DFT results

| Crystal | Case | Functional | Remark | Charge state stable throughout the band gap of amorphous InGaZn₄O₇ [e] |
|---|---|---|---|---|
| Sn_Zn with added H near the a-Al₂O₃/a-InGaZn₄O₇ interface | 2.3 Å from interface 1 on the amorphous InGaZn₄O₇ side | r²SCAN | one site in one model; shallow levels aren't counted | 3 |